Calculated properties

At the optB86b-vdW level, tetragonal potassium tetrabromopalladate (P4/mmm) shows an energy required to release solid Br of 0.51 eV per Br atom.